DFT results

r²SCAN gives tetragonal InPS4 in I-4 (T = 300 K) a lattice thermal conductivity (a) of 3.5 W/(m K), a lattice thermal conductivity (b) of 3.5 W/(m K) and a lattice thermal conductivity (c) of 4.5 W/(m K).
r²SCAN predicts that tetragonal InGeNbO6 in P42nm (T = 600 K) has a lattice thermal conductivity (a) of 5.5 W/(m K), a lattice thermal conductivity (b) of 5.5 W/(m K) and a lattice thermal conductivity (c) of 5.5 W/(m K).
r2SCAN+rVV10 gives orthorhombic GeO in Pmn21 (T = 300 K) a lattice thermal conductivity (a) of 25 W/(m K), a lattice thermal conductivity (b) of 3.1 W/(m K) and a lattice thermal conductivity (c) of 12 W/(m K).
r2SCAN+rVV10 predicts that hexagonal MoW3S8 in P-6m2 (T = 600 K) has a lattice thermal conductivity (a) of 87 W/(m K), a lattice thermal conductivity (b) of 87 W/(m K) and a lattice thermal conductivity (c) of 0.71 W/(m K).
r2SCAN+U predicts that trigonal Hf2MnBa3O9 in P-3m1 (T = 300 K) has a lattice thermal conductivity of 8.0 W/(m K), an isotopically pure lattice thermal conductivity of 8.1 W/(m K), a lattice thermal conductivity in 100 nm grains of 4.9 W/(m K), a lattice thermal diffusivity of 3.2 mm²/s, an isochoric heat capacity of 2.50 MJ/(m³ K) and a heat capacity weighted anharmonic linewidth percent of frequency of 1.4.
r²SCAN gives La2MgGeO6 in R-3 (at 300 K) a lattice thermal conductivity of 3.0 W/(m K), an isotopically pure lattice thermal conductivity of 3.0 W/(m K), a lattice thermal conductivity in 100 nm grains of 2.6 W/(m K), a lattice thermal diffusivity of 1.1 mm²/s, an isochoric heat capacity of 2.76 MJ/(m³ K) and a heat capacity weighted anharmonic linewidth percent of frequency of 3.0.
r²SCAN predicts that tetragonal Zr2ON2 in I4/mmm (T = 600 K) has a lattice thermal conductivity (a) of 12 W/(m K), a lattice thermal conductivity (b) of 12 W/(m K) and a lattice thermal conductivity (c) of 7.1 W/(m K).
r2SCAN+rVV10 gives ZrGeTeSe3 in Cmc21 (at 600 K) a lattice thermal conductivity of 2.3 W/(m K), an isotopically pure lattice thermal conductivity of 2.4 W/(m K), a lattice thermal conductivity in 100 nm grains of 1.7 W/(m K), a lattice thermal diffusivity of 1.5 mm²/s, an isochoric heat capacity of 1.58 MJ/(m³ K) and a heat capacity weighted anharmonic linewidth percent of frequency of 2.5.
r²SCAN gives K2ZnSi2O6 in C2221 (at 300 K) a lattice thermal conductivity (a) of 1.1 W/(m K), a lattice thermal conductivity (b) of 1.3 W/(m K) and a lattice thermal conductivity (c) of 1.9 W/(m K).
r2SCAN+rVV10 gives triclinic AgRb2PS4 in P-1 (T = 300 K) a lattice thermal conductivity (a) of 0.56 W/(m K), a lattice thermal conductivity (b) of 0.51 W/(m K) and a lattice thermal conductivity (c) of 0.46 W/(m K).
r2SCAN+rVV10 gives monoclinic AuBiO2 in P21/m (T = 300 K) a lattice thermal conductivity of 5.0 W/(m K), an isotopically pure lattice thermal conductivity of 5.0 W/(m K), a lattice thermal conductivity in 100 nm grains of 3.3 W/(m K), a lattice thermal diffusivity of 2.4 mm²/s, an isochoric heat capacity of 2.07 MJ/(m³ K) and a heat capacity weighted anharmonic linewidth percent of frequency of 2.8.
r²SCAN gives monoclinic MoSmO4F in P21/c (T = 600 K) a lattice thermal conductivity (a) of 1.2 W/(m K), a lattice thermal conductivity (b) of 1.1 W/(m K) and a lattice thermal conductivity (c) of 1.4 W/(m K).